Computed values

When rhombohedral TiSi4C5 (R3m) is calculated with DFT-PBEsol, the formation enthalpy is -0.19 eV/atom.
When Ga substituting for Si (site 2 of 4) in Si (I-43m) (1 in 46) is calculated with DFT (LDA), the total spin moment per cell is 1 μ_B and the max. atomic spin moment ms is 0.065 μ_B.
We ran PBE+D3(BJ) on V substituting for Mo (site 2 of 2) in WMo2S6 (Cm) (1 in 6) and found that its a-axis length is 11.92 angstrom, its lattice constant b is 3.162 angstrom, its length of lattice vector c is 9.374 angstrom, its doped-site bond distance d_avg, averaged over the 6 nearest neighbours is 2.347 angstrom and its relative change in mean atomic volume is -1.532 %.
When trigonal Cd2SrAs2(10-11) surface (P-3m1) (slab thickness = 3.4 Å) is calculated with DFT-PBEsol, the valence band maximum below the vacuum level is 3.96 eV.
When rhombohedral AlInCdO4 (R3m) is calculated with DFT-PBE, the elastic stiffness c13 is 114.9 GPa, the elastic stiffness c33 is 267.2 GPa, the elastic stiffness c44 is 28.40 GPa, the Hill-averaged Poisson ratio is 0.374, the vL (polycrystal) is 5.817 km/s and the transverse elastic wave velocity in the polycrystal is 2.610 km/s.
When trigonal CrMo3CN3 (P3m1) is calculated with revTPSS, the D(E) averaged from about 0.4 eV below to about 0.4 eV above EF is 0.455 states/eV per atom.
When cubic CaHF(110) surface (F-43m) (slab thickness = 9.5 Å) is calculated with DFT-PBEsol, the electron affinity is 0.91 eV.
When a 2D sheet of tetradymite-type Bi2SeTe2 (1L) is calculated with MACE-MPA-0+D3(BJ) (machine-learned potential), the energy of cleavage is 0.44 J m-2.